DFT results

formula; space group; case; measured; method; remark; result
Cu6ZnGe; No. 187; -; -; r²SCAN; -; "ρ(300 K) for 8 nm × 8 nm wire (r2SCAN, SOC-corrected where applicable) 12.3 μΩ cm; Drude relaxation time at 300 K (r2SCAN, with any spin-orbit correction) 14.0 fs; phonon-limited resistivity at 77 K from the Ziman formula (r2SCAN, including any spin-orbit correction) 1.16 μΩ cm; plasma frequency (r2SCAN, with any SOC correction) 7.04 eV; (1/ρ)(dρ/dT) of the phonon-limited resistivity at 300 K in r2SCAN with any SOC correction 0.357 % per K; ratio of the largest to the smallest principal resistivity 1.56"
ZnS; R3m; -; ZnS (phase not stated): band gap = 3.8 eV (direct); HSE06; -; computed bandgap 3.4 eV
Hf6ON; No. 148; temperature: 300, grain: 20; -; Boltzmann equation in PBEsol; "without scattering by electrons; metallic, and in good metals electrons carry most of the heat; the lattice part leaves out scattering by electrons, so may be too high"; "average lattice thermal conductivity at 300 K from the Boltzmann transport equation (PBEsol) 13.13 W/(m·K); phonon thermal conductivity κ_ph in the direction where it is lowest, from the Boltzmann equation with the PBEsol functional at 300 K 12.62 W/(m·K); PBEsol-BTE phonon thermal conductivity anisotropy factor (maximum/minimum) at T = 300 K 1.12; directionally averaged κ_L at 300 K for 20 nm grains from the PBEsol phonon BTE 4.30 W/(m·K)"
Ti2CdN; No. 194; -; -; r²SCAN; -; bulk elastic modulus 142 GPa